Calculated properties

1. hydroxylated (101) face of α-cristobalite (SiO2) bearing 4.9 Q³ silanols per nm², etch step (*O)2SiF2 + MeOH(g) → (*O)SiF2(OCH3) + *OH (MeOH breaking the Si-O back bond; once the site has reacted with 1 HF), in-plane cell area of 1.63 nm²: transition-state theory on HSE06-D3(BJ)//r2SCAN+rVV10 with a ωB97M-V cluster correction (remark: r2SCAN+rVV10 missed its lab check on barriers; a higher saddle may lie on the way) log10 of the reaction rate per free site in s⁻¹ from the gas phase at 1 Torr and 250 °C -4.3, log10 of the reaction rate per free site in s⁻¹ from the gas phase at 1 Torr and 600 °C -2.1, common logarithm of the rate coefficient in s⁻¹ for crossing the barrier from the adsorbed state at 25 °C -9.4, common logarithm of the rate coefficient in s⁻¹ for crossing the barrier from the adsorbed state at 250 °C -0.5, common logarithm of the rate coefficient in s⁻¹ for crossing the barrier from the adsorbed state at 600 °C 4.3
2. clean 2×1 surface of pseudomorphic Si0.75Ge0.25(001) with the Si in-plane lattice parameter (in-plane strain −1.0%), reaction AsH3(g) → AsH2* + H* (dissociative adsorption; AsH2 goes to the Si atom and H to the Ge atom) at the two atoms of one dimer (bare Si and bare Ge), surface supercell of 2.36 nm²: transition-state theory on HSE06-D3(BJ)//r2SCAN+rVV10 (remark: r2SCAN+rVV10 missed its lab check on barriers; one random arrangement of the alloy) log10 of the reaction rate per free site in s⁻¹ from the gas at 1 Torr and 600 °C 4.2, log10 of the reaction rate per free site in s⁻¹ from the gas at 1 Torr and 800 °C 3.9, log10 of the reaction rate per free site in s⁻¹ from the gas at 1 Torr and 1000 °C 3.8, log10 of the rate coefficient in s⁻¹ for crossing the barrier out of the adsorbed state at 400 °C 6.9, log10 of the rate coefficient in s⁻¹ for crossing the barrier out of the adsorbed state at 600 °C 8.2, log10 of the rate coefficient in s⁻¹ for crossing the barrier out of the adsorbed state at 800 °C 9.0
3. hydrogen-covered silicon (001)-2×1 surface with a single subsurface germanium atom immediately under the reacting site, reaction PH3(g) + H* → PH2* + H2(g) (exchange with a surface group; the two bonds swap partners) at a surface Si atom, surface supercell of 2.36 nm²: transition-state theory on HSE06-D3(BJ)//r2SCAN+rVV10 (remark: not checked against measurements) log10 of the reaction rate per free site in s⁻¹ from the gas at 1 Torr and 400 °C -10.8, log10 of the reaction rate per free site in s⁻¹ from the gas at 1 Torr and 600 °C -7.6, log10 of the reaction rate per free site in s⁻¹ from the gas at 1 Torr and 800 °C -5.5, log10 of the reaction rate per free site in s⁻¹ from the gas at 1 Torr and 1000 °C -4.1, log10 of the rate coefficient in s⁻¹ for crossing the barrier out of the adsorbed state at 400 °C -3.4, log10 of the rate coefficient in s⁻¹ for crossing the barrier out of the adsorbed state at 600 °C 0.1
4. β-Si3N4(0001) with 6.0 NH2 and 6.0 NH per nm², etch step (*N)2(*NH)SiF + H2O(g) → (*N)2SiF(OH)···*NH2 (H2O adding across the Si-N back bond (to *NH)), 1.50 nm² cell: transition-state theory on ωB97M-V//r2SCAN+rVV10 (remark: r2SCAN+rVV10 missed its lab check on barriers) log10 of the reaction rate per free site (s⁻¹) from the gas at 1 Torr and 25 °C -21.8, log10 of the reaction rate per free site (s⁻¹) from the gas at 1 Torr and 250 °C -11.8, log10 of the reaction rate per free site (s⁻¹) from the gas at 1 Torr and 600 °C -6.4, log10 of the unimolecular rate constant in s⁻¹ at 25 °C, adsorbed state to transition state -18.3, log10 of the unimolecular rate constant in s⁻¹ at 250 °C, adsorbed state to transition state -5.7, log10 of the unimolecular rate constant in s⁻¹ at 600 °C, adsorbed state to transition state 0.9